First-principles data

With PBE, we obtain for thiospinel NiCo2S4 (-1.2% biaxial strain in the (110) plane) a density of states N(E) averaged over approximately EF ± 0.4 eV of 0.516 states/eV per atom.